First-principles data

Formula	Symmetry	Method	Result
hexagonal Al₃CuPd₂Hf₃	P6̄2m	r2SCAN meta-GGA	colour CIELAB (L*) 80; colour CIELAB (a*) 3; colour CIELAB (b*) 0.00; colour CIELAB (C*) 3
tetragonal In₃AgMg₁₂	P4/mmm	r2SCAN meta-GGA	reflectance (450 nm) 83 %; reflectance (550 nm) 82 %; reflectance (633 nm) 86 %; reflectance (650 nm) 86 %